Calculated properties

Calculations on Zn₄IrTi₅ (P4/mmm, tetragonal) with r2SCAN (remark: elastically unstable) yield a mass density of 7.61 g/cm3.